Calculated properties

We ran DFT-r2SCAN on the 99Ru Mössbauer spectrum of monoclinic CoRuSb$_6$ (C2/m, #12) and found that its isomer shift against Ru metal (Ru) is -0.46 mm/s, its quadrupole coupling (Ru) is 0.26 mm/s, its field gradient Vzz (Ru) is 3.32 ×10²¹ V/m² and its field gradient's asymmetry (Ru) is 0.17. When the 99Ru Mössbauer spectrum of tetragonal MgCoRuP$_2$ (I$\bar{4}$m2, #119) is calculated with DFT-r2SCAN, the isomer shift against Ru metal (Ru) is -0.31 mm/s, the quadrupole coupling (Ru) is -0.15 mm/s, the field gradient Vzz (Ru) is -1.88 ×10²¹ V/m² and the field gradient's asymmetry (Ru) is 0.00.